Computed values

compound & space group & case & method & bulk modulus [GPa] \\
\hline
KNa2Bi & Fm-3m & on the lattice of KNa2Sb & PET-OMat-S (machine-learned potential) & 20 \\